ilmenite-type zinc metagermanate, Cu-on-Ge substitution, 1 in 8 by optB86b-vdW+U -> total magnetization of the cell 1.001 μB, maximum local spin moment 0.556 μB
tetragonal lanthanum vanadate (I4<sub>1</sub>/amd, No. 141), Pt-on-vanadium substitution, 25% Pt by DFT-LDA -> total magnetization of the cell 1 μB, maximum local spin moment 0.264 μB
Cs2PdS2 (Immm), Cl substituting for S, 1 in 14 by TASK -> total magnetization of the cell 1 μB, maximum local spin moment 0.518 μB
Mg2CdZnO4 (P4/mmm), neutral Cd vacancy, 32-atom cell by DFT-LDA (remark: doubtful: the moment doesn't fit the electron count, so bands are partly filled on this k-mesh) -> total magnetization of the cell 0.895 μB, maximum local spin moment 0.134 μB
Na3MgHP2O8 (P-1), neutral P vacancy, 45-atom cell by r²SCAN+D3(BJ) -> total magnetization of the cell 1 μB, maximum local spin moment 0.841 μB
Ag<sub>2</sub>AsCuO<sub>4</sub> (P1, No. 1), H-on-O substitution (site 3 of 4), 1 in 16 by AK13 -> total magnetization of the cell 1 μB, maximum local spin moment 0.585 μB
AlGaS<sub>2</sub>Se (Cm, No. 8), neutral Al-site vacancy, 30-atom cell by PBE0 (remark: doubtful) -> total magnetization of the cell 0.500 μB, maximum local spin moment 0.139 μB
BrCl<sub>2</sub>HRb<sub>4</sub> (P2/m, No. 10), neutral Rb-site vacancy (next to 2 Br, 3 Cl and 1 H), 32-atom cell by WC (remark: doubtful: the moment doesn't fit the electron count, so bands are partly filled on this k-mesh) -> total magnetization of the cell 0.737 μB, maximum local spin moment 0.377 μB
2H-tungsten telluride (P6<sub>3</sub>/mmc, No. 194), Ge-on-W substitution, 1 in 8 by HSE12s (remark: doubtful) -> total magnetization of the cell 0.500 μB, maximum local spin moment 0.058 μB
niobium diselenide (P6<sub>3</sub>/mmc, No. 194), Ti-on-Nb substitution (site 2 of 2), 8.33% Ti by HSE06 hybrid DFT -> total magnetization of the cell 5.345 μB, maximum local spin moment 0.645 μB
GeInS<sub>4</sub>Y (P2<sub>1</sub>, No. 4), Br-on-S substitution (site 1 of 4), 1 in 16 by DFT-LDA -> total magnetization of the cell 0.974 μB, maximum local spin moment 0.147 μB
hexagonal tungsten disilicide (P6<sub>2</sub>22, No. 180), Er-on-W substitution, 1 in 9 by mBEEF (remark: doubtful) -> total magnetization of the cell 2.732 μB, maximum local spin moment 2.574 μB
Pt<sub>3</sub>S<sub>4</sub>Se<sub>4</sub>V, In-on-Pt substitution (next to 3 S and 3 Se) in a sheet, 1 in 9 by r2SCAN meta-GGA -> total magnetization of the cell 2 μB, maximum local spin moment 1.093 μB
CaZrSi2O7 (C2), Ga substituting for Si, 1 in 6 by DFT (PBEsol) -> total magnetization of the cell 1 μB, maximum local spin moment 0.190 μB
LiYPo2 (R-3m), neutral Y vacancy, 28-atom cell by DFT-LDA (remark: doubtful: the moment doesn't fit the electron count, so bands are partly filled on this k-mesh) -> total magnetization of the cell 0.655 μB, maximum local spin moment 0.043 μB
CrO<sub>8</sub>RbS<sub>2</sub> (P-3, No. 147), Te-on-S substitution, 1 in 6 by r²SCAN+rVV10 -> total magnetization of the cell 9 μB, maximum local spin moment 2.531 μB
CuS<sub>2</sub>Y (P2<sub>1</sub>2<sub>1</sub>2<sub>1</sub>, No. 19), Sb-on-S substitution (site 1 of 2), 1 in 16 by r²SCAN+D3(BJ) (remark: doubtful) -> total magnetization of the cell 0.333 μB, maximum local spin moment 0.060 μB
AsGe<sub>3</sub>P<sub>2</sub> (C2/m, No. 12), In-on-Ge substitution (next to 1 Ge and 3 P), 1 in 18 by HISS (remark: doubtful) -> total magnetization of the cell 1 μB
BFe<sub>6</sub>Ga<sub>2</sub> (P31m, No. 157), neutral Ga-site vacancy, 27-atom cell by DFT (PBEsol) (remark: doubtful) -> total magnetization of the cell 38.67 μB
geikielite (magnesium metatitanate), Ir-on-Mg substitution, 1 in 8 by r2SCAN meta-GGA -> total magnetization of the cell 0.999 μB, maximum local spin moment 0.237 μB
CuAlSTe (Cc), As substituting for Te, 1 in 10 by r2SCAN meta-GGA (remark: doubtful: the moment doesn't fit the electron count, so bands are partly filled on this k-mesh) -> total magnetization of the cell 0.889 μB, maximum local spin moment 0.137 μB
tantalum(V) oxide (Pmmn, No. 59), Zr-on-Ta substitution, 12.5% Zr by DFT (PBEsol) (remark: doubtful: the moment doesn't fit the electron count, so bands are partly filled on this k-mesh) -> total magnetization of the cell 0.728 μB, maximum local spin moment 0.135 μB
Chevrel phase CeMo<sub>6</sub>Se<sub>8</sub> (R-3, No. 148), neutral Mo antisite on the Se site (3-fold site), 30-atom cell by DFT (PBEsol) (remark: doubtful: the moment doesn't fit the electron count, so bands are partly filled on this k-mesh) -> total magnetization of the cell 1.424 μB, maximum local spin moment 0.588 μB
InN<sub>6</sub>Sc<sub>3</sub>Y<sub>2</sub> (Pm, No. 6), neutral Y-site vacancy (site 1 of 2), 24-atom cell by r2SCAN meta-GGA (remark: doubtful: the moment doesn't fit the electron count, so bands are partly filled on this k-mesh) -> total magnetization of the cell 2.771 μB, maximum local spin moment 0.471 μB